| Formula | System | Method | Remark | Ir Bader charge (ground state) [e] | net Bader charge of the core-ionized iridium atom, core-hole charge included [e] |
|---|---|---|---|---|---|
| clean Ir(111) | surface Ir atom (bonded to 9 Ir, and to C of the adsorbate; 0.2 Å above the adsorbate-free surface's top heavy atom) beside the adsorbed product of the step W(CO)6 → W(CO)5* + CO*, coverage 0.98 per nm² | r2SCAN on r2SCAN+rVV10 geometries | the product may have lower forms | 0.10 | -0.06 |